Calculated properties

[DFT (r2SCAN)] BaB2TeO6 (R-3): volume per atom = 13.8 Å3/atom
[DFT (r2SCAN)] Nb12IrGa3 (Pmmm): volume per atom = 17.1 Å3/atom
[DFT (r2SCAN)] D03 vanadium-gallium: elastic stiffness constant C11 = 209 GPa, elastic stiffness constant C12 = 123 GPa, elastic stiffness constant C44 = 103 GPa
[r2SCAN+rVV10] Na₂AcPuTe₄ (P2/m): local magnetic moment on Pu = 4.98 Bohr magnetons
[r2SCAN + spin-orbit coupling] LaFeTeO6 (P-31c): MAE density = 0.055 MJ/m³, MAE = 0.042 meV per magnetic atom
[DFT (r2SCAN)] Pd₂Ag₂Al (I4/mmm): ⟨V_Bader⟩(Pd) = 19.1 Å³, ⟨V_Bader⟩(Ag) = 16.9 Å³, ⟨V_Bader⟩(Al) = 5.6 Å³
[r2SCAN+rVV10] KTa₂Te₄ (C2/m): occupation n_5p per Te atom = 4.4, centre of gravity of the occupied Te 5p states with respect to the Fermi energy = -2.79 eV
[DFT (r2SCAN)] Mg₃Pd₃In₂ (Immm): average Bader charge of Mg = 1.56 e, average Bader charge of Pd = -1.58 e, average Bader charge of In = 0.02 e